Computed values

compound & system & functional & remark & co-adsorption energy of the two reactant molecules (negative if bound) [eV] \\
\hline
α-quartz SiO2(0001) with 9.7 geminal silanols per nm² & etch step (*O)SiF3 + HCl(g) + NH3(g) → *OH + NH3(g) + SiClF3(g) (HCl breaking the last Si-O back bond, with NH3 as the proton's relay; once the site has reacted with 1 HF), 1.44 nm² cell & rev-vdW-DF2//r2SCAN+rVV10 & not checked against measurements; a proton is already shared or passed in the adsorbed state & -1.39 \\